formula & symmetry & case & method & remark & formation enthalpy [eV] \\
\hline
Zr$_{3}$NbAl$_{2}$C$_{2}$ & P3m1, trigonal & neutral Nb-on-Zr antisite (NbZr) (site 1 of 3), supercell size: 32 atoms, reference: pure elements & r2SCAN & - & 0.38 \\
Ni$_{2}$AgAl$_{3}$ & P3m1, trigonal & neutral Al vacancy (VAl) (site 2 of 3), supercell size: 24 atoms, reference: pure elements & mBEEF & doubtful: it includes the strain energy of another functional's geometry & 1.99 \\
Cu$_{2}$HgSiSe$_{4}$ & I$\bar{4}$2m, tetragonal & neutral Si-on-Cu antisite (SiCu), supercell size: 32 atoms, reference: pure elements & r2SCAN & doubtful & 2.57 \\
CsCuSe$_{4}$ & P2$_{1}$2$_{1}$2$_{1}$, orthorhombic & neutral Cu vacancy (VCu), supercell size: 48 atoms, reference: pure elements & WC & doubtful: it includes the strain energy of another functional's geometry & 0.89 \\
LaPdCd & P31m & neutral Pd interstitial, 27-atom cell, from the pure elements & PBEsol & - & 0.78 \\
Au$_{4}$Ag$_{4}$Sn & I4/mmm, tetragonal & neutral Au vacancy (VAu), supercell size: 27 atoms, reference: pure elements & LDA & doubtful: it includes the strain energy of another functional's geometry & 0.98 \\
InGaBP$_{3}$ & Imm2, orthorhombic & neutral In-on-Ga antisite (InGa), supercell size: 30 atoms, reference: pure elements & HSE06 & doubtful: it includes the strain energy of another functional's geometry & 0.90 \\
SrLaPt2P2 & P63/mmc & neutral P-on-Pt antisite, 36-atom cell, from the pure elements & MACE-MPA-0 (machine-learned potential) & - & 1.33 \\
MgYAg$_{6}$ & C2/m, monoclinic & neutral Y vacancy (VY), supercell size: 32 atoms, reference: pure elements & r2SCAN & - & 2.21 \\
YHf$_{5}$N$_{6}$ & C2/m, monoclinic & neutral N self-interstitial ($\mathrm{N_{i}}$), supercell size: 36 atoms, reference: pure elements & rMS-RPBEl & doubtful: it includes the strain energy of another functional's geometry & 2.71 \\
TiMo$_{2}$SiC$_{4}$ & P3m1, trigonal & neutral O interstitial defect ($\mathrm{O_{i}}$), supercell size: 32 atoms, reference: pure elements & HSE06 & doubtful: it includes the strain energy of another functional's geometry & -1.47 \\
Ba$_{2}$ScSnO$_{6}$ & Fm$\bar{3}$m, cubic & neutral H interstitial defect ($\mathrm{H_{i}}$), supercell size: 30 atoms, reference: pure elements & mBEEF & doubtful: it includes the strain energy of another functional's geometry & -1.71 \\